Relaxed structures from a DFT study of an O vacancy near the interface of SiO2 on Si(110)

They can include metastable forms and reference structures, such as a clean host or a free molecule. Learned potentials proposed many of the starting structures, and made any amorphous part.

A periodic cell (H6O72Si152), relaxed in r2SCAN:
230
Lattice="10.8886 0 0 0 11.5491 0 -0.1241 0.8352 31.0585" pbc="T T T"
Si 1.527 4.088 0.53
Si 1.521 0.322 0.621
Si 7.94 2.151 0.639
Si 2.87 6.037 0.682
Si 7.961 6.079 0.692
Si 1.444 7.895 0.657
Si 2.731 9.866 0.702
Si 6.637 0.204 0.838
Si 2.924 2.202 0.774
Si 8.079 9.922 0.809
Si 6.681 4.123 0.863
Si 6.689 8.036 0.873
Si 9.51 2.193 2.443
Si 0.036 4.108 2.434
Si 0.02 0.292 2.493
Si 9.531 6.035 2.472
Si 0.005 7.954 2.545
Si 9.55 9.902 2.622
Si 4.069 6.037 2.704
Si 3.992 9.882 2.694
Si 5.351 0.243 2.766
Si 4.06 2.203 2.797
Si 5.401 4.115 2.789
Si 5.377 7.993 2.783
Si 1.293 0.276 4.507
Si 8.185 2.189 4.453
Si 1.29 4.119 4.472
Si 8.19 6.037 4.463
Si 1.301 7.96 4.527
Si 6.821 0.263 4.577
Si 2.636 2.198 4.617
Si 6.838 4.116 4.599
Si 2.653 6.037 4.56
Si 6.829 7.965 4.6
Si 2.635 9.894 4.58
Si 8.183 9.893 4.554
Si 9.496 2.189 6.421
Si 10.847 4.118 6.419
Si 9.496 6.044 6.424
Si 5.424 0.269 6.476
Si 10.85 0.268 6.451
Si 4.056 2.195 6.489
Si 5.429 4.115 6.484
Si 4.056 6.036 6.46
Si 5.421 7.963 6.488
Si 10.854 7.963 6.464
Si 4.054 9.893 6.466
Si 9.504 9.889 6.488
Si 1.333 4.115 8.345
Si 8.124 6.044 8.343
Si 1.338 0.265 8.371
Si 6.769 0.266 8.401
Si 2.696 2.192 8.399
Si 8.129 2.191 8.352
Si 6.771 4.115 8.403
Si 2.7 6.038 8.383
Si 1.343 7.964 8.378
Si 6.763 7.965 8.417
Si 2.702 9.891 8.397
Si 8.125 9.889 8.395
Si 9.496 6.046 10.25
Si 4.046 2.188 10.321
Si 9.495 2.188 10.275
Si -0.037 4.118 10.264
Si 5.406 4.114 10.318
Si 4.05 6.04 10.315
Si -0.024 7.966 10.3
Si 5.407 7.967 10.345
Si 4.049 9.891 10.334
Si 9.5 9.885 10.303
Si -0.033 11.812 10.291
Si 5.409 11.814 10.322
Si 2.665 2.186 12.223
Si 8.134 2.185 12.203
Si 1.318 4.12 12.192
Si 6.778 4.115 12.223
Si 2.684 6.044 12.23
Si 8.133 6.046 12.163
Si 1.325 7.97 12.24
Si 8.146 9.887 12.226
Si 1.312 11.806 12.228
Si 6.779 11.803 12.233
Si 6.774 7.975 12.268
Si 2.685 9.894 12.261
Si 4.055 2.17 14.113
Si 9.502 2.18 14.118
Si -0.04 4.11 14.11
Si 5.392 4.101 14.127
Si 4.069 6.061 14.139
Si 9.493 6.051 14.062
Si 5.406 11.813 14.147
Si -0.036 7.97 14.167
Si 5.4 7.989 14.202
Si 4.024 9.898 14.212
Si 9.479 9.881 14.164
Si -0.038 11.802 14.16
Si 1.456 4.094 15.931
Si 8.041 6.051 15.891
Si 6.759 4.088 16.028
Si 2.702 6.061 16.04
Si 2.759 2.144 16.055
Si 8.177 2.187 16.053
Si 1.29 7.962 16.126
Si 8.057 9.905 16.05
Si 1.313 11.835 16.096
Si 6.748 11.841 16.076
Si 6.688 7.977 16.185
Si 2.666 9.879 16.17
Si 9.488 5.967 17.67
Si 0.136 4.204 17.796
Si 9.615 2.341 17.945
Si 10.656 7.978 17.947
Si 9.414 9.987 17.936
Si 4.091 2.139 18.011
Si 5.403 4.078 17.962
Si 3.988 5.95 18.003
Si 5.424 11.743 18.03
Si -0.044 11.839 18.039
Si 5.294 7.879 18.178
Si 3.969 9.912 18.176
O 8.492 5.567 18.935
H 3.183 2.192 19.195
O 8.638 2.82 19.21
O 0.918 4.375 19.244
O 6.332 4.108 19.34
O 8.549 10.103 19.343
O 3.083 5.87 19.378
O 0.891 11.635 19.376
O 6.368 11.61 19.377
Si 7.917 4.211 19.593
O 6.162 7.592 19.605
O 3.087 10.188 19.551
Si 1.808 5.326 20.21
Si 0.202 7.937 20.237
Si 7.46 10.835 20.279
Si 1.738 10.649 20.354
O 0.969 6.599 20.741
O 0.931 9.296 20.716
H 9.746 7.922 20.856
Si 6.19 8.133 21.113
O 8.207 4.486 21.157
O 6.795 9.616 21.151
O 8.088 11.924 21.276
O 2.247 4.486 21.498
O 1.982 11.41 21.731
O 4.748 8.113 21.814
O 7.176 7.089 22.126
O 4.731 4.021 22.234
Si 7.924 5.465 22.341
O 2.992 2.088 22.395
O 6.589 2.211 22.55
Si 3.162 3.679 22.529
Si 7.704 1.04 22.719
O 9.207 6.283 22.944
Si 1.999 0.933 22.963
Si 5.911 3.499 23.218
O 0.61 1.595 23.4
O 6.99 4.724 23.39
Si 4.504 8.343 23.414
O 8.436 9.124 23.428
O 8.957 1.642 23.46
Si 8.326 7.544 23.509
O 6.948 11.388 23.517
O 3.239 9.251 23.732
O 4.251 6.866 24.035
O 5.889 9.009 23.964
O 2.853 4.085 24.075
Si 7.193 9.959 24.171
O 2.675 11.722 24.24
Si 10.236 1.186 24.5
O 5.274 3.242 24.687
O 0.821 9.823 24.65
Si 2.377 10.206 24.747
H 0.173 10.585 24.778
O 7.932 7.086 24.985
Si 3.87 3.789 25.311
O 10.124 2.554 25.538
Si 3.712 6.692 25.563
O 2.118 6.974 25.66
O 7.542 10.124 25.727
O 10.377 7.08 25.961
O 8.976 4.88 26.105
O 4.08 5.205 26.083
Si 8.889 6.478 26.179
O 3.288 2.671 26.299
O 2.926 9.973 26.265
H 6.548 0.835 26.402
O 4.493 7.838 26.385
Si 9.472 3.429 26.688
Si 0.91 7.059 26.729
Si 6.734 11.003 26.84
Si 4.111 9.255 27.085
O 5.324 10.288 27.066
O 8.157 2.794 27.428
O 8.235 7.049 27.532
O 1.393 1.305 27.579
Si 2.671 2.275 27.726
O 1.033 5.81 27.728
O 1.06 8.348 27.674
O 10.487 3.683 27.947
O 7.505 10.935 28.255
O 9.886 12.061 28.389
O 2.196 3.614 28.506
O 9.71 9.453 28.487
O 3.769 1.482 28.62
Si 0.831 4.481 28.595
O 3.855 8.84 28.635
Si 7.491 3.346 28.788
O 7.414 4.947 28.758
Si 7.459 6.541 28.847
Si 0.383 9.199 28.845
Si 0.566 12.139 28.762
O 5.962 2.84 28.881
O 5.947 7.129 28.896
O 1.136 10.632 28.949
Si 8.959 10.83 28.895
Si 4.775 7.967 29.647
Si 4.825 2.054 29.699
O 8.334 2.897 30.116
O 0.707 1.358 30.186
O 0.569 4.848 30.156
O 8.323 6.98 30.156
O 0.486 8.506 30.303
O 3.789 6.963 30.453
O 8.873 10.867 30.507
O 5.533 0.88 30.558
H 3.556 10.703 30.624
O 4.022 3.028 30.714
O 5.515 8.986 30.66
H 5.603 5.029 30.788

A periodic cell (H6O72Si152, charge +1, net moment 1 μB), relaxed in r2SCAN:
230
Lattice="10.8886 0 0 0 11.5491 0 -0.1241 0.8352 31.0585" pbc="T T T"
Si 1.512 4.113 0.505
Si 1.486 0.331 0.595
Si 7.918 2.169 0.597
Si 7.942 6.09 0.628
Si 2.901 2.211 0.739
Si 2.856 6.069 0.65
Si 1.421 7.915 0.677
Si 2.713 9.881 0.697
Si 6.619 0.218 0.81
Si 6.656 4.142 0.834
Si 6.671 8.048 0.849
Si 8.061 9.931 0.791
Si 9.492 2.211 2.412
Si 0.027 4.122 2.416
Si 9.507 6.048 2.439
Si 0.008 0.306 2.483
Si 10.871 7.964 2.552
Si 9.531 9.921 2.608
Si 5.342 0.255 2.748
Si 4.062 6.048 2.674
Si 3.983 9.894 2.684
Si 4.038 2.214 2.771
Si 5.394 4.119 2.773
Si 5.373 7.997 2.77
Si 8.181 2.195 4.434
Si 1.285 0.288 4.496
Si 1.279 4.131 4.459
Si 2.652 6.041 4.541
Si 8.185 6.04 4.45
Si 1.29 7.968 4.526
Si 8.175 9.901 4.546
Si 6.807 0.278 4.565
Si 2.634 2.205 4.609
Si 6.826 4.126 4.592
Si 6.82 7.975 4.593
Si 2.633 9.896 4.576
Si 10.853 0.268 6.449
Si 9.492 2.197 6.407
Si 10.849 4.119 6.417
Si 9.49 6.05 6.426
Si 5.422 0.271 6.475
Si 4.05 2.204 6.489
Si 5.431 4.117 6.488
Si 4.05 6.043 6.451
Si 5.423 7.963 6.489
Si 10.854 7.961 6.471
Si 4.049 9.899 6.469
Si 9.499 9.898 6.483
Si 8.137 2.187 8.349
Si 1.339 0.271 8.374
Si 6.768 0.269 8.402
Si 2.702 2.191 8.409
Si 1.331 4.121 8.352
Si 6.773 4.12 8.414
Si 2.705 6.035 8.383
Si 8.135 6.039 8.366
Si 1.339 7.967 8.393
Si 6.765 7.969 8.422
Si 2.707 9.886 8.409
Si 8.134 9.885 8.401
Si 4.053 2.191 10.337
Si 9.5 2.188 10.275
Si -0.026 4.111 10.283
Si 5.422 4.109 10.343
Si 4.056 6.041 10.317
Si 9.498 6.045 10.294
Si -0.014 7.957 10.328
Si 9.506 9.887 10.315
Si -0.019 11.805 10.304
Si 5.419 11.806 10.334
Si 5.423 7.959 10.357
Si 4.053 9.888 10.352
Si 8.146 2.176 12.206
Si 1.328 4.119 12.216
Si 2.701 6.032 12.238
Si 8.152 6.035 12.231
Si 8.164 9.877 12.247
Si 1.33 11.803 12.24
Si 6.788 11.798 12.247
Si 2.685 2.18 12.251
Si 6.789 4.113 12.26
Si 1.332 7.961 12.274
Si 6.787 7.97 12.286
Si 2.701 9.879 12.29
Si 4.075 2.169 14.149
Si 9.522 2.176 14.109
Si -0.019 4.102 14.147
Si 4.085 6.049 14.143
Si 5.421 4.093 14.184
Si 9.497 6.04 14.165
Si -0.013 7.948 14.219
Si 5.421 7.97 14.219
Si 4.038 9.883 14.248
Si 9.505 9.872 14.186
Si -0.014 11.796 14.173
Si 5.422 11.798 14.169
Si 8.209 2.18 16.038
Si 1.471 4.084 15.977
Si 8.072 6.027 16.043
Si 2.795 2.145 16.103
Si 6.78 4.074 16.106
Si 2.74 6.035 16.052
Si 8.076 9.878 16.059
Si 1.346 11.829 16.103
Si 6.784 11.834 16.081
Si 1.309 7.934 16.189
Si 6.699 7.97 16.205
Si 2.676 9.867 16.208
Si 9.642 2.298 17.928
Si 0.181 4.166 17.877
Si 9.499 5.903 17.874
Si 9.431 9.93 17.947
Si 4.056 5.961 18
Si 10.685 7.928 18.036
Si -0.048 11.792 18.008
Si 5.459 11.758 18.031
Si 4.14 2.159 18.062
Si 5.492 4.083 18.104
Si 5.299 7.922 18.186
Si 3.978 9.955 18.213
O 8.594 2.697 19.135
H 3.215 2.147 19.235
O 8.652 5.447 19.224
O 1.007 4.319 19.31
O 3.075 5.961 19.316
O 6.43 11.626 19.35
O 8.581 10.078 19.352
O 0.846 11.576 19.366
O 6.421 4.1 19.479
O 6.162 7.633 19.575
O 3.121 10.296 19.595
Si 8.015 4.063 19.799
Si 1.905 5.325 20.221
Si 0.276 7.91 20.33
Si 7.467 10.799 20.27
Si 1.732 10.668 20.374
O 1.03 6.548 20.814
O 1.052 9.261 20.784
H 9.838 7.919 20.977
Si 6.205 8.104 21.122
O 6.764 9.624 21.128
O 8.433 3.951 21.338
O 8.093 11.878 21.292
O 2.531 4.506 21.447
O 1.826 11.528 21.727
O 4.715 8.162 21.771
O 7.094 7.08 22.038
O 3.089 2.092 22.375
O 4.976 3.933 22.373
Si 3.374 3.676 22.521
Si 7.707 0.785 22.797
O 6.521 1.879 22.843
Si 1.945 1.079 22.908
Si 8.84 4.349 22.856
O 9.266 5.942 22.912
O 0.621 1.985 23.236
Si 8.178 7.116 23.265
Si 6.071 3.319 23.417
Si 4.503 8.365 23.368
O 8.524 8.713 23.424
O 9.021 1.351 23.516
O 7.396 4.223 23.636
O 7.177 11.052 23.582
O 3.364 9.452 23.7
Si 10.09 2.522 23.831
O 2.932 4.073 24.037
O 4.05 6.924 23.975
O 5.923 8.832 23.996
Si 7.352 9.582 24.18
O 2.406 11.846 24.254
H 0.534 8.935 24.474
O 0.816 9.851 24.491
Si 2.362 10.279 24.683
O 7.805 6.785 24.83
O 5.309 3.241 24.855
Si 3.87 3.814 25.341
O 10.118 2.682 25.466
Si 3.576 6.724 25.512
O 1.97 6.974 25.613
O 7.671 9.785 25.756
O 10.265 7.205 25.934
O 3.987 5.261 26.071
Si 8.789 6.516 26.089
O 9.072 4.934 26.174
O 2.844 10.061 26.228
H 6.861 12.182 26.186
O 3.203 2.714 26.302
O 4.336 7.868 26.351
Si 9.462 3.472 26.719
Si 0.791 7.048 26.716
Si 6.837 10.817 26.709
O 5.321 10.307 26.817
Si 4.069 9.329 26.997
O 8.127 2.815 27.378
O 8.093 7.087 27.426
O 1.342 1.307 27.58
O 0.864 5.745 27.646
Si 2.619 2.28 27.727
O 1.045 8.291 27.705
O 10.478 3.561 27.982
O 7.462 10.792 28.207
O 9.835 12.002 28.335
O 2.162 3.62 28.528
O 9.693 9.396 28.494
O 3.721 1.479 28.609
Si 0.78 4.458 28.594
O 3.892 8.996 28.581
Si 7.438 3.368 28.738
O 7.344 4.968 28.69
Si 0.509 12.116 28.744
O 5.921 2.834 28.829
Si 7.379 6.569 28.769
O 5.873 7.16 28.857
Si 0.366 9.173 28.856
O 1.102 10.616 28.932
Si 8.914 10.767 28.864
Si 4.736 8.05 29.593
Si 4.796 2.05 29.668
O 8.289 2.935 30.066
O 0.531 4.88 30.141
O 8.262 6.992 30.08
O 0.628 1.328 30.177
O 0.467 8.507 30.326
O 3.705 7.067 30.378
O 5.518 0.885 30.53
O 8.829 10.864 30.474
O 5.495 9.016 30.644
H 3.532 10.714 30.615
O 4.011 3.03 30.695
H 5.561 5.047 30.771

A periodic cell (H6O72Si152), relaxed in r2SCAN:
230
Lattice="10.8886 0 0 0 11.5491 0 -0.1241 0.8352 31.0585" pbc="T T T"
Si 1.514 4.123 0.519
Si 1.488 0.339 0.61
Si 7.918 2.181 0.609
Si 7.943 6.101 0.639
Si 2.855 6.08 0.663
Si 1.423 7.925 0.689
Si 2.713 9.892 0.71
Si 6.623 0.227 0.819
Si 2.899 2.222 0.752
Si 6.659 4.151 0.844
Si 8.06 9.94 0.803
Si 6.674 8.056 0.86
Si 9.494 2.219 2.423
Si 0.026 4.134 2.427
Si 9.51 6.056 2.448
Si 0.006 0.318 2.493
Si 10.869 7.977 2.561
Si 9.533 9.929 2.618
Si 4.064 6.054 2.684
Si 3.987 9.902 2.694
Si 5.343 0.267 2.755
Si 4.042 2.221 2.78
Si 5.393 4.132 2.782
Si 5.372 8.008 2.777
Si 8.18 2.209 4.446
Si 1.287 0.295 4.507
Si 1.281 4.139 4.471
Si 2.65 6.055 4.549
Si 8.183 6.053 4.46
Si 1.293 7.976 4.534
Si 6.81 0.285 4.573
Si 2.632 2.218 4.616
Si 6.829 4.132 4.599
Si 6.823 7.982 4.598
Si 2.631 9.911 4.582
Si 8.174 9.914 4.555
Si 9.494 2.204 6.417
Si 10.846 4.134 6.426
Si 9.492 6.058 6.433
Si 5.42 0.285 6.48
Si 10.851 0.283 6.456
Si 4.053 2.212 6.494
Si 5.429 4.131 6.494
Si 4.053 6.05 6.456
Si 5.422 7.977 6.493
Si 10.852 7.976 6.477
Si 4.051 9.906 6.474
Si 9.501 9.905 6.49
Si 1.343 0.277 8.379
Si 6.769 0.278 8.407
Si 2.7 2.205 8.413
Si 8.132 2.203 8.354
Si 1.334 4.128 8.358
Si 6.774 4.128 8.418
Si 2.704 6.049 8.387
Si 8.13 6.055 8.37
Si 1.343 7.973 8.395
Si 6.767 7.976 8.424
Si 2.705 9.9 8.412
Si 8.13 9.9 8.404
Si 4.055 2.2 10.34
Si 9.502 2.196 10.277
Si -0.03 4.127 10.285
Si 5.418 4.124 10.344
Si 4.058 6.049 10.319
Si 9.5 6.053 10.294
Si -0.017 7.972 10.327
Si 9.508 9.894 10.314
Si -0.023 11.82 10.303
Si 5.415 11.821 10.334
Si 5.42 7.974 10.358
Si 4.055 9.895 10.352
Si 2.681 2.195 12.25
Si 8.144 2.19 12.205
Si 1.327 4.128 12.217
Si 2.697 6.047 12.237
Si 8.15 6.049 12.232
Si 8.162 9.89 12.245
Si 1.331 11.812 12.239
Si 6.79 11.805 12.245
Si 6.79 4.122 12.26
Si 1.333 7.97 12.272
Si 6.788 7.978 12.285
Si 2.697 9.894 12.287
Si 4.075 2.177 14.145
Si 9.522 2.185 14.107
Si -0.022 4.116 14.147
Si 4.085 6.058 14.142
Si 5.418 4.107 14.18
Si 9.497 6.049 14.164
Si -0.016 7.961 14.216
Si 5.418 7.984 14.216
Si 4.039 9.893 14.242
Si 9.505 9.881 14.182
Si -0.017 11.809 14.17
Si 5.42 11.812 14.163
Si 8.206 2.192 16.035
Si 1.471 4.093 15.976
Si 8.07 6.04 16.043
Si 2.793 2.157 16.098
Si 6.78 4.084 16.102
Si 2.737 6.047 16.051
Si 8.073 9.891 16.057
Si 1.345 11.838 16.101
Si 6.782 11.843 16.078
Si 1.31 7.944 16.184
Si 6.698 7.98 16.202
Si 2.674 9.879 16.204
Si 9.641 2.308 17.922
Si 0.179 4.177 17.872
Si 9.499 5.912 17.872
Si 9.428 9.941 17.942
Si 4.056 5.97 17.995
Si 10.683 7.941 18.032
Si -0.05 11.803 18.003
Si 5.456 11.77 18.026
Si 4.139 2.17 18.057
Si 5.492 4.093 18.096
Si 5.295 7.933 18.181
Si 3.975 9.966 18.208
O 8.599 2.707 19.14
H 3.218 2.164 19.234
O 8.653 5.459 19.229
O 1.002 4.328 19.312
O 3.081 5.963 19.32
O 8.58 10.091 19.353
O 0.839 11.587 19.37
O 6.421 11.635 19.354
O 6.421 4.109 19.476
O 6.157 7.643 19.578
O 3.119 10.308 19.595
Si 8.013 4.073 19.793
Si 1.903 5.334 20.216
Si 0.277 7.92 20.321
Si 7.464 10.809 20.266
Si 1.728 10.678 20.37
O 1.034 6.56 20.812
O 1.05 9.27 20.785
H 9.843 7.926 20.979
Si 6.202 8.116 21.12
O 6.765 9.634 21.132
O 8.423 3.961 21.339
O 8.088 11.888 21.293
O 2.521 4.516 21.451
O 1.822 11.536 21.728
O 4.715 8.176 21.776
O 7.088 7.092 22.045
O 3.083 2.102 22.381
O 4.969 3.942 22.375
Si 3.366 3.687 22.521
Si 7.702 0.794 22.796
O 6.515 1.887 22.846
Si 1.939 1.086 22.908
Si 8.832 4.357 22.854
O 9.26 5.95 22.915
O 0.614 1.991 23.24
Si 8.174 7.126 23.268
Si 6.065 3.329 23.417
Si 4.502 8.375 23.372
O 8.522 8.723 23.427
O 9.014 1.36 23.52
O 7.39 4.232 23.638
O 7.171 11.061 23.584
O 3.364 9.463 23.707
Si 10.084 2.532 23.834
O 2.926 4.083 24.039
O 4.047 6.934 23.978
O 5.922 8.841 24.005
Si 7.35 9.592 24.183
O 2.401 11.855 24.256
H 0.534 8.944 24.488
O 0.816 9.86 24.503
Si 2.362 10.29 24.691
O 7.804 6.795 24.834
O 5.303 3.25 24.856
Si 3.865 3.822 25.343
O 10.111 2.692 25.469
Si 3.572 6.734 25.515
O 1.966 6.983 25.617
O 7.674 9.797 25.757
O 10.263 7.217 25.938
O 3.983 5.27 26.072
Si 8.786 6.526 26.097
O 9.07 4.945 26.177
O 2.849 10.074 26.234
H 6.862 12.189 26.192
O 3.199 2.722 26.303
O 4.332 7.878 26.353
Si 9.459 3.483 26.726
Si 0.788 7.059 26.723
Si 6.841 10.824 26.717
O 5.326 10.311 26.82
Si 4.071 9.338 27.006
O 8.126 2.825 27.385
O 8.09 7.098 27.431
O 1.341 1.319 27.586
O 0.858 5.756 27.65
Si 2.619 2.292 27.733
O 1.046 8.303 27.708
O 10.479 3.573 27.985
O 7.467 10.799 28.211
O 9.837 12.011 28.345
O 2.163 3.636 28.524
O 9.697 9.407 28.496
O 3.724 1.492 28.61
Si 0.779 4.47 28.604
O 3.895 9.004 28.586
Si 7.436 3.379 28.747
O 7.345 4.979 28.684
O 5.918 2.847 28.831
Si 7.378 6.578 28.778
Si 0.512 12.127 28.755
O 5.871 7.17 28.859
Si 0.37 9.184 28.864
O 1.106 10.627 28.928
Si 8.918 10.775 28.876
Si 4.737 8.059 29.606
Si 4.796 2.063 29.678
O 8.287 2.945 30.072
O 0.534 4.891 30.148
O 8.262 6.998 30.085
O 0.634 1.338 30.184
O 0.471 8.52 30.331
O 3.705 7.077 30.385
O 5.522 0.899 30.533
O 8.831 10.867 30.482
O 5.502 9.027 30.647
H 3.527 10.719 30.623
O 4.003 3.041 30.696
H 5.568 5.06 30.777

A periodic cell (H6O72Si152, charge +2), relaxed in HSE06:
230
Lattice="10.8886 0 0 0 11.5491 0 -0.1241 0.8352 31.0585" pbc="T T T"
Si 1.542 4.099 0.585
Si 1.516 0.326 0.662
Si 7.939 2.167 0.672
Si 2.878 6.053 0.713
Si 7.968 6.084 0.718
Si 1.452 7.906 0.716
Si 2.736 9.877 0.746
Si 2.922 2.204 0.813
Si 8.078 9.934 0.837
Si 6.639 0.218 0.858
Si 6.681 4.136 0.895
Si 6.7 8.043 0.906
Si 0.017 0.302 2.521
Si 9.515 2.204 2.465
Si 0.034 4.119 2.463
Si 9.535 6.043 2.496
Si 0 7.964 2.578
Si 9.553 9.914 2.643
Si 4.08 6.046 2.726
Si 4 9.891 2.728
Si 5.357 0.249 2.786
Si 4.071 2.207 2.821
Si 5.402 4.123 2.816
Si 5.382 8.001 2.807
Si 1.298 0.284 4.526
Si 8.187 2.198 4.469
Si 1.295 4.127 4.491
Si 8.19 6.045 4.48
Si 1.305 7.968 4.549
Si 6.828 0.271 4.593
Si 2.637 2.205 4.633
Si 6.844 4.123 4.618
Si 2.653 6.047 4.574
Si 6.835 7.973 4.619
Si 2.636 9.902 4.603
Si 8.185 9.901 4.57
Si 9.501 2.197 6.43
Si 10.847 4.126 6.43
Si 9.501 6.051 6.435
Si 5.424 0.277 6.484
Si 10.85 0.275 6.462
Si 4.061 2.202 6.498
Si 5.429 4.123 6.494
Si 4.061 6.043 6.467
Si 5.421 7.971 6.499
Si 10.854 7.97 6.478
Si 4.059 9.9 6.48
Si 9.509 9.897 6.498
Si 1.338 4.122 8.349
Si 8.123 6.051 8.347
Si 1.342 0.272 8.374
Si 6.772 0.273 8.403
Si 2.695 2.198 8.4
Si 8.129 2.198 8.354
Si 6.775 4.122 8.405
Si 2.699 6.045 8.384
Si 1.348 7.971 8.383
Si 6.767 7.972 8.42
Si 2.702 9.898 8.402
Si 8.124 9.895 8.397
Si 9.499 6.052 10.248
Si 4.049 2.194 10.315
Si 9.499 2.194 10.27
Si -0.038 4.124 10.26
Si 5.405 4.12 10.311
Si 4.053 6.046 10.308
Si -0.025 7.972 10.296
Si 5.406 7.973 10.34
Si 4.052 9.897 10.331
Si 9.503 9.891 10.297
Si -0.034 11.817 10.287
Si 5.407 11.82 10.317
Si 2.662 2.191 12.208
Si 8.131 2.19 12.191
Si 1.32 4.125 12.181
Si 6.781 4.121 12.207
Si 2.681 6.049 12.216
Si 8.131 6.051 12.155
Si 1.328 7.976 12.229
Si 2.684 9.899 12.249
Si 8.143 9.892 12.214
Si 1.315 11.811 12.216
Si 6.782 11.808 12.221
Si 6.777 7.98 12.255
Si 4.056 2.174 14.09
Si 9.503 2.184 14.098
Si -0.044 4.115 14.093
Si 5.388 4.106 14.1
Si 4.07 6.065 14.116
Si 9.494 6.055 14.052
Si -0.039 7.974 14.148
Si 9.481 9.885 14.145
Si -0.042 11.806 14.141
Si 5.405 11.818 14.128
Si 5.398 7.993 14.18
Si 4.028 9.903 14.192
Si 1.454 4.095 15.908
Si 8.041 6.052 15.881
Si 2.756 2.149 16.024
Si 8.177 2.193 16.03
Si 6.763 4.09 15.99
Si 2.695 6.062 16.01
Si 8.052 9.906 16.024
Si 1.292 7.965 16.099
Si 2.659 9.885 16.138
Si 1.315 11.839 16.068
Si 6.753 11.846 16.052
Si 6.689 7.979 16.157
Si 9.489 5.963 17.658
Si 0.141 4.205 17.775
Si 9.618 2.345 17.912
Si 5.408 4.078 17.909
Si 10.652 7.98 17.914
Si 9.412 9.99 17.9
Si 4.092 2.148 17.97
Si 3.989 5.945 17.957
Si -0.049 11.844 17.999
Si 5.417 11.753 17.989
Si 5.273 7.886 18.121
Si 3.963 9.924 18.131
O 8.526 5.565 18.958
H 3.201 2.199 19.169
O 8.663 2.813 19.211
O 0.92 4.366 19.238
O 6.342 4.1 19.292
O 8.556 10.117 19.329
O 3.105 5.854 19.353
O 0.859 11.638 19.371
O 6.345 11.617 19.367
Si 7.92 4.199 19.549
O 3.087 10.207 19.528
O 6.118 7.601 19.582
Si 1.819 5.334 20.163
Si 0.209 7.928 20.189
Si 7.435 10.818 20.221
Si 1.719 10.628 20.288
O 0.989 6.601 20.715
O 0.938 9.284 20.702
H 9.77 7.914 20.85
O 8.146 4.448 21.148
Si 6.153 8.146 21.067
O 6.777 9.618 21.133
O 8.044 11.902 21.28
O 2.262 4.511 21.484
O 1.928 11.387 21.711
O 4.739 8.12 21.827
O 7.146 7.093 22.105
O 4.755 3.969 22.235
O 2.943 2.106 22.328
Si 7.88 5.484 22.278
Si 3.172 3.698 22.49
Si 7.583 0.924 22.698
O 6.687 2.241 22.682
Si 2.104 0.879 22.896
O 9.173 6.276 22.899
Si 5.921 3.533 23.262
O 6.989 4.758 23.389
Si 4.482 8.312 23.416
O 8.401 9.117 23.409
O 0.668 1.537 23.483
Si 8.289 7.531 23.462
O 6.817 11.322 23.5
O 8.939 1.303 23.556
O 3.243 9.266 23.741
O 2.842 4.031 24.049
O 4.17 6.851 24.032
O 5.869 8.934 24.018
Si 10.236 1.789 24.248
Si 7.146 9.905 24.174
O 2.74 11.744 24.207
O 0.833 10.114 24.646
O 5.272 3.272 24.715
Si 2.448 10.242 24.765
O 7.954 7.097 24.963
H 0.381 9.341 24.985
Si 3.839 3.776 25.316
O 10.083 2.607 25.561
Si 3.654 6.686 25.569
O 2.062 6.983 25.675
O 7.612 10.185 25.678
O 10.372 7.189 25.981
O 9.067 4.94 26.101
O 4.004 5.195 26.075
Si 8.892 6.553 26.191
O 3.247 2.644 26.274
O 2.935 9.987 26.277
H 6.581 0.84 26.42
O 4.443 7.824 26.38
Si 9.437 3.537 26.808
Si 0.894 7.066 26.788
Si 6.764 10.997 26.832
O 5.359 10.257 26.941
Si 4.135 9.25 27.091
O 8.138 2.839 27.435
O 8.21 7.072 27.532
O 1.378 1.313 27.592
Si 2.672 2.268 27.736
O 0.953 5.79 27.73
O 1.08 8.354 27.712
O 10.522 3.65 27.97
O 7.53 10.89 28.23
O 9.897 12.039 28.376
O 2.214 3.634 28.468
O 9.738 9.448 28.504
O 3.778 1.487 28.608
Si 0.856 4.48 28.646
O 3.909 8.889 28.638
O 7.412 4.97 28.698
Si 7.442 3.377 28.826
Si 0.571 12.137 28.8
O 5.924 2.869 28.866
Si 7.439 6.561 28.866
O 5.93 7.139 28.892
Si 0.403 9.205 28.901
Si 8.969 10.813 28.92
O 1.153 10.637 28.953
Si 4.81 2.067 29.719
Si 4.784 7.986 29.678
O 8.302 2.932 30.121
O 0.71 1.357 30.206
O 0.6 4.843 30.182
O 8.309 6.971 30.163
O 0.506 8.518 30.342
O 3.764 7.002 30.45
O 8.856 10.874 30.512
O 5.552 0.911 30.555
O 3.983 3.03 30.707
O 5.542 8.989 30.674
H 3.55 10.71 30.659
H 5.623 5.034 30.798
